DFT results

compound  case  method  remark  initial-state indium 1s core-electron binding energy minus its mean value in the film without defects [eV]  In 1s binding energy shift in the initial-state approximation, relative to the same atom without the defect [eV]
amorphous In2O3  In atom (bonded to 5 O; to 6 O without the defect; 2.17 Å from the defect) at an O vacancy holding one H (charge +1; as H on metal; the missing O was bonded to 3 In; nearest metals In at 2.1 Å, In at 2.2 Å, In at 2.3 Å, In at 3.1 Å and In at 3.2 Å)  r²SCAN  not checked against measurements; a learned potential made the glass; without the cell's charged background, about 0.2 eV higher per unit of positive charge; with the core hole its sign may differ  0.67  0.43